Simulation summary

Formula & Space group & System & Theory & Result \\
\hline
zinc orthosilicate & I-42d, #122 & arsenic in an interstitial position & r²SCAN, against HSE06's band edges & donor level below the CBM 1.01 eV; acceptor ionization energy 3.92 eV; deepest defect energy level (above the VBM or below the CBM, whichever is closer) 2.32 eV \\
AgInS2 & Pna21 & V on In's site & r²SCAN, against HSE06's band edges & donor level below the CBM 0.93 eV; deepest defect energy level (above the VBM or below the CBM, whichever is closer) 0.67 eV \\
orthorhombic Y2TiO5 & - & cobalt in an interstitial position & r²SCAN, against HSE06's band edges & donor level below the CBM 1.10 eV; acceptor ionization energy 4.41 eV; deepest defect energy level (above the VBM or below the CBM, whichever is closer) 2.54 eV \\
MgZnSeS & P3m1, #156 & tin replacing selenium & r²SCAN, against HSE06's band edges & donor level below the CBM 1.66 eV; deepest defect energy level (above the VBM or below the CBM, whichever is closer) 1.43 eV \\
Sb8Se3S9 & P-1, #2 & nitrogen in an interstitial position & r²SCAN+rVV10, against HSE06's band edges & donor level below the CBM 1.19 eV; acceptor ionization energy 0.49 eV \\
TaNbO5 & Pnma, #62 & hydrogen in an interstitial position & r²SCAN, against HSE06's band edges & donor level below the CBM 0.56 eV; deepest defect energy level (above the VBM or below the CBM, whichever is closer) 0.56 eV \\
BaSn2S3 & P2_1/m, #11 & nitrogen in an interstitial position & r²SCAN+rVV10, against HSE06's band edges & donor level below the CBM 1.48 eV; acceptor ionization energy 0.37 eV; deepest defect energy level (above the VBM or below the CBM, whichever is closer) 0.37 eV \\
Ga2Ti2O7 & P2_1/c, #14 & nickel replacing titanium & r²SCAN, against HSE06's band edges & donor level below the CBM 3.58 eV \\
Ag2CuPSe4 & I-4, #82 & nickel in an interstitial position & r²SCAN, against HSE06's band edges & donor level below the CBM 0.82 eV; deepest defect energy level (above the VBM or below the CBM, whichever is closer) 0.45 eV \\
Cu2Al2TeS3 & C2, #5 & nitrogen in an interstitial position & r²SCAN, against HSE06's band edges & donor level below the CBM 2.24 eV; acceptor ionization energy 1.30 eV \\
Bi2ZrO5 & Pnma, #62 & vanadium replacing zirconium & r²SCAN, against HSE06's band edges & donor level below the CBM 1.68 eV; acceptor ionization energy 1.33 eV; deepest defect energy level (above the VBM or below the CBM, whichever is closer) 1.08 eV \\
InAl3P4 & P-43m & Na on Al's site & r²SCAN, against HSE06's band edges & donor level below the CBM 2.14 eV; deepest defect energy level (above the VBM or below the CBM, whichever is closer) 1.18 eV \\
6H-carborundum & - & cobalt replacing silicon & r²SCAN, against HSE06's band edges & donor level below the CBM 1.57 eV; acceptor ionization energy 1.81 eV; deepest defect energy level (above the VBM or below the CBM, whichever is closer) 1.34 eV \\
MgAl2GeN4 & I-42m, #121 & sulfur in an interstitial position & r²SCAN, against HSE06's band edges & donor level below the CBM 1.97 eV; acceptor ionization energy 3.95 eV; deepest defect energy level (above the VBM or below the CBM, whichever is closer) 1.97 eV \\
Mg2Cd3Se5 & I-4m2 & Si on Se's site & r²SCAN+rVV10, against HSE06's band edges & donor level below the CBM 1.41 eV \\
Cu2ZnSiSe2S2 & C2, #5 & molybdenum replacing copper & r²SCAN, against HSE06's band edges & donor level below the CBM 0.59 eV; acceptor ionization energy 1.47 eV; defect PL peak position 1.04 eV \\